First-principles data

Within HSE06, missing O atom near the interface of amorphous SiO2 with amorphous InGaZnO4, atomistic model 2 (2.1 Å into the amorphous InGaZnO4 from interface 2, at a site bonded to 1 Ga + 2 In + 1 Zn) (remark: one site in one model) is found to have a net spin moment of the cell at charge +2 of 0.00 μB and a minimum Ga-Zn distance across the vacancy (q = +2) of 3.09 angstrom.
A surface Hf atom (bonded to 5 O, and to F of the adsorbate; 1.2 Å below the adsorbate-free surface's top heavy atom) beside reacted ClF3 (split into ClF (on O) and 2 × F (on Hf)) on bare monoclinic HfO2(-111) (coverage 0.76 per nm²) was studied in r²SCAN+rVV10 (remark: other products may be lower), where its smallest bond length d(Hf–O) equals 1.96 angstrom, its maximum bond distance r_max(Hf–O) equals 2.25 angstrom and its surface–adsorbate Hf–F bond length equals 2.14 angstrom.
P segregant at the Ti-terminated Mo(110)/TiN(111) coincidence interface (one solute atom per 0.98 nm², matched at 14:13 surface cells, rotated by 0.8°, TiN strained by 0.2% and -2.7%) was studied in r²SCAN (remark: this method missed its lab check; an idealized interface, with no sites tried inside the TiN), where its free-surface minus interface segregation energy per solute atom (Rice-Wang, negative = embrittling), with the solute on the TiN fracture surface equals -1.35 eV and its shift in the work of separation per unit interface area due to segregation, for cleavage leaving the solute on TiN equals -0.22 J m⁻².
HfI4 adsorbed on Si(100)-(2×1), with one H on each dimer atom (1.18 nm² cell, gas at 10 Pa) was studied in transition-state theory on r²SCAN+rVV10 (remark: not checked against measurements), where its log10 of the equilibrium fractional coverage by the intact molecule at 250 °C, ignoring reactions equals -10.2.
the gas-phase electron-impact dissociative ionization e + NClBr2 → NBr2⁺ + Cl + 2e was studied in r²SCAN-D4//ωB97X-D3(BJ) (remark: not checked against measurements), where its 0 K thermochemical threshold energy equals 11.01 eV.
Within B2GP-PLYP-D3(BJ)//ωB97X-D3(BJ), gaseous Fe(C2Me2)(CO)3 (name: (2-butyne)tricarbonyliron) (remark: not checked against measurements; a ground state's spin is unsure) is found to have an adiabatic ionisation energy of 8.51 eV.
the gas-phase reaction Hf(NEt2)(OMe)3 → HfH(OMe)3 + EtN=CHMe was studied in r²SCAN-D4//PBE0-D3(BJ) (remark: not checked against measurements), where its reaction enthalpy at 298 K equals 166.6 kJ/mol.
Within detailed balance with unit sticking on optB88-vdW//rev-vdW-DF2, Al(CH3CH(CH2)CH3)2(iPr-amd) adsorbed on Al/Co-terminated CoAl(110) (iPr-amd: N,N'-diisopropylacetamidinate) (remark: the same calculation in rev-vdW-DF2 missed its lab check on binding energies) is found to have a log10 k_des(200 °C) in s⁻¹ of 6.5, a log10 k_des(300 °C) in s⁻¹ of 9.2 and a log10 k_des(400 °C) in s⁻¹ of 11.1.
a vacuum-separated ZrO2 (110) slab containing 6 cation planes and constructed from the tetragonal structure (space group P42/nmc) (indexed on a 3.6 × 3.6 × 5.2 Å cell, with 1 × (O replaced by 2 Cl) on each face per 26 Å² cell) was studied in r²SCAN+rVV10 (remark: not checked against measurements; it may have no barrier to the lower form; only metastable), where its effective coordination number in cation layer 1, counted from the surface with the higher vacuum level equals 6.2, its effective coordination number in cation layer 2, counted from the surface with the higher vacuum level equals 6.8, its effective coordination number in cation layer 3, counted from the surface with the higher vacuum level equals 6.6, its effective coordination number in cation layer 4, counted from the surface with the higher vacuum level equals 6.6, its effective coordination number in cation layer 5, counted from the surface with the higher vacuum level equals 6.5 and its effective coordination number in cation layer 6, counted from the surface with the higher vacuum level equals 6.3.
the gas-phase reaction InMe2I → InMe2 + I was studied in r²SCAN-D4//PBE0-D3(BJ) (remark: not checked against measurements), where its BDE at 298 K equals 301.7 kJ/mol.
Within a collision-limit estimate on PBE0-D3(BJ), the gas-phase reaction Sc(nPr)Cl2 → ScCl2 + nPr (remark: not checked against measurements) is found to have a maximum possible log10 k∞ at 200 °C, k∞ in s⁻¹ of -10.8, a maximum possible log10 k∞ at 300 °C, k∞ in s⁻¹ of -5.5 and a maximum possible log10 k∞ at 400 °C, k∞ in s⁻¹ of -1.8.
Within r²SCAN, an O atom (bonded to 3 In; to 4 In without the defect; 2.53 Å from the defect) at interstitial H (charge -1; as a hydroxyl; nearest metals Ga at 2.5 Å, Ga at 2.6 Å, In at 2.7 Å, In at 2.7 Å and In at 2.8 Å) in amorphous oxide with a metal composition of In:Ga:Zn = 2:1:1 (remark: such values missed their lab check; a learned potential made the glass; metals trap two of the electrons, and in HSE06 such forms are almost never as stable as charge +1; includes a lasting rearrangement of the glass; the sign means little, as η is near 1) is found to have a ¹⁷O quadrupole coupling C_Q (eQV_zz/h) of 4.23 MHz and an asymmetry parameter of the nuclear quadrupole interaction of 0.92.
ethylenediamine-assisted hydrolysis of the Si–O bond in Si(OH)3-OSi(OH)3 (SiO2 cluster model) in aqueous solution (3 further explicit waters, etchant at 1 mol/L, associative path) was studied in r²SCAN-D4/SMD//B3LYP-D4 (remark: this method missed its lab check), where its ΔG of the reactant complex vs. separated reactants (25 °C) equals -17.2 kJ/mol, its ΔG‡(TS1) vs. separated reactants (Si–O formation + H transfer, 25 °C) equals 26.5 kJ/mol, its Gibbs energy of the addition intermediate at 25 °C measured from the isolated reactants equals 14.0 kJ/mol, its Gibbs free energy of TS2 (Si–O bond cleavage) relative to the separated reactants at 25 °C equals 32.0 kJ/mol and its relative Gibbs energy of the post-reaction complex (25 °C, separated reactants as zero) equals -14.9 kJ/mol.
Within LAK on r²SCAN geometries, an O atom (bonded to 1 In and 2 Ga; 1.71 Å from the defect) at interstitial H (charge +1; as a hydroxyl; nearest metals In at 2.5 Å, In at 2.7 Å, In at 2.7 Å, Ga at 2.8 Å and Ga at 2.9 Å) in amorphous In-Ga oxide (In:Ga = 3:1) (remark: such values missed their lab check; a learned potential made the glass; includes a lasting rearrangement of the glass) is found to have a ¹⁷O quadrupole coupling C_Q (eQV_zz/h) of -3.33 MHz.
Within r²SCAN+rVV10, wurtzite GaN with Zn on 4.17% of the cation sites and Ti on 4.17% of the cation sites (stress-free, one quasi-random Ga44Zn2Ti2N48 cell) is found to have a mean in-plane Born effective charge of Ga (plane normal to c) of 2.66 e, an average Born effective charge of Ga along the c axis of 2.80 e, a mean in-plane Born effective charge of Zn (plane normal to c) of 1.88 e, an average Born effective charge of Zn along the c axis of 2.03 e, a mean in-plane Born effective charge of Ti (plane normal to c) of 3.26 e and an average Born effective charge of Ti along the c axis of 3.83 e.
Within HSE06, B on C's site in 3C-SiC (F-43m) (3C polytype, charge 0, spin 1/2, about C1 symmetry, nucleus: Si with 3 C at 1.88 to 1.91 Å and 1 B at 1.93 Å, 1.93 Å from the atom with the most spin) (remark: the isotropic part lacks core polarization) is found to have a ²⁹Si A-tensor principal component of least magnitude of 6.09 MHz, an intermediate-magnitude principal value of the ²⁹Si hyperfine tensor of 14.9 MHz and a largest-magnitude principal component of A(²⁹Si) of 16.3 MHz.